DFT results

Task: estimate the r2SCAN shifted to the HSE06 gap result for AgCaS3Y [#12].
Answer: computed onset above band gap 0.96 eV, onset of direct absorption at 10 per μm 3.51 eV, direct absorption at 589 nm 0.050 per μm and efficiency of an ideal solar cell 0.5 μm thick by direct absorption 8.6 %

Q: What does r2SCAN+rVV10 shifted to the HSE06 gap give for Hg3Rb2Te4 [#60]?
A: The computed onset above band gap is 0.09 eV, the onset of direct absorption at 10 per μm is 2.32 eV, the direct absorption at 589 nm is 2.4 per μm and the efficiency of an ideal solar cell 0.5 μm thick by direct absorption is 22.7 %.

Task: estimate the r2SCAN shifted to the HSE06 gap result for CuMgScSe3 [#11].
Answer: computed onset above band gap 0.89 eV, onset of direct absorption at 10 per μm 2.80 eV, direct absorption at 589 nm 0.61 per μm and efficiency of an ideal solar cell 0.5 μm thick by direct absorption 11.7 %

Q: What does r2SCAN+rVV10 shifted to the HSE06 gap give for H2I3Pu [#2]?
A: The computed onset above band gap is 0.23 eV, the onset of direct absorption at 10 per μm is 3.57 eV, the direct absorption at 589 nm is 0.00 per μm and the efficiency of an ideal solar cell 0.5 μm thick by direct absorption is 6.7 %.